{"formula": "Si(110):H with one Si–H bond per top-layer atom", "case": "reaction Si-H* + MoO2Cl2 → Si-(MoO2Cl2·H)*, 1.25 nm² supercell, gas pressure 10 Pa", "xc": "transition-state theory on optB88-vdW//r²SCAN+rVV10", "remark": "r2SCAN+rVV10 missed its lab check on sticking probabilities; the product can fall back, so it assumes a further step that takes 1 s; with estimated vibrations", "lg(r_net / s⁻¹) per site, competing pathways excluded, T = 150 °C": -7.0, "lg(r_net / s⁻¹) per site, competing pathways excluded, T = 250 °C": -8.2, "lg(r_net / s⁻¹) per site, competing pathways excluded, T = 350 °C": -9.1, "lg(r_net / s⁻¹) per site, competing pathways excluded, T = 450 °C": -9.7}
{"formula": "amorphous indium gallium zinc oxide (In:Ga:Zn = 1:2:1 in atomic ratio) with interstitial oxygen", "case": "at a site where it rests at charge 0 as a peroxide ion, with O bonded to In at 2.11 Å, Zn at 2.11 Å, and O bonded to Ga at 1.85 Å, In at 2.32 Å, Fermi level at the conduction band minimum, against ½O2", "xc": "hybrid DFT (HSE06)", "remark": "a learned potential made the glass; not checked against measurements, and a related check on crystals missed; one site in one model", "formation energy of the defect in the 0 charge state [eV]": 1.23, "formation energy of the defect in the -2 charge state [eV]": -1.46}